Calculated properties

| compound | space group | theory | enthalpy of formation [eV per atom] |
|---|---|---|---|
| B6Sb | R-3m | DFT-r2SCAN | 0.0 |
| Zr2Ti2GeSi | P4mm | DFT-r2SCAN | -0.8 |